DFT results

CuSe2Br [P21/c], at a temperature of 300 K
functional: r2SCAN+rVV10
cubic forces at classical thermal displacements percent of harmonic: 23
four phonon percent of heat carrying phonons scattering: 14
tunnelling percent of conductivity: 8

La2O2(O2) [Immm], at a temperature of 300 K
functional: DFT (r2SCAN)
cubic forces at classical thermal displacements percent of harmonic: 17
four phonon percent of heat carrying phonons scattering: 9
tunnelling percent of conductivity: 2

ZnVO3 [Pnma], at a temperature of 300 K
functional: r2SCAN+U
cubic forces at classical thermal displacements percent of harmonic: 17
four phonon percent of heat carrying phonons scattering: 7
tunnelling percent of conductivity: 17

Ni4TiGeO8 [F-43m], at a temperature of 300 K
functional: r2SCAN+U
cubic forces at classical thermal displacements percent of harmonic: 16
four phonon percent of heat carrying phonons scattering: 3
tunnelling percent of conductivity: 2

FeNbS5 [P21/m], at 600 K
functional: r2SCAN+rVV10
cubic forces at classical thermal displacements percent of harmonic: 23
four phonon percent of heat carrying phonons scattering: 10
tunnelling percent of conductivity: 9

La4NS3Cl3 [P63mc], at a temperature of 300 K
functional: DFT (r2SCAN)
cubic forces at classical thermal displacements percent of harmonic: 16
four phonon percent of heat carrying phonons scattering: 16
tunnelling percent of conductivity: 26

SrMg2MoN4 [Pmn21], at a temperature of 300 K
functional: DFT (r2SCAN)
cubic forces at classical thermal displacements percent of harmonic: 15
four phonon percent of heat carrying phonons scattering: 3
tunnelling percent of conductivity: 3

KFe2Se3 [Cmcm], at a temperature of 300 K
functional: DFT (r2SCAN)
cubic forces at classical thermal displacements percent of harmonic: 22
four phonon percent of heat carrying phonons scattering: 34
tunnelling percent of conductivity: 19

Ba2GaSnP [P21/m], at a temperature of 600 K
functional: r2SCAN+rVV10
cubic forces at classical thermal displacements percent of harmonic: 30
four phonon percent of heat carrying phonons scattering: 18
tunnelling percent of conductivity: 9

BaZrF6 [P21/c], at 300 K
functional: DFT (r2SCAN)
cubic forces at classical thermal displacements percent of harmonic: 17
four phonon percent of heat carrying phonons scattering: 15
tunnelling percent of conductivity: 39

Mg4CdTe5 [P3m1], at a temperature of 300 K
functional: r2SCAN+rVV10
cubic forces at classical thermal displacements percent of harmonic: 23
four phonon percent of heat carrying phonons scattering: 20

HoVO3 [Pnma], at a temperature of 600 K
functional: r2SCAN+U
cubic forces at classical thermal displacements percent of harmonic: 21
four phonon percent of heat carrying phonons scattering: 11
tunnelling percent of conductivity: 19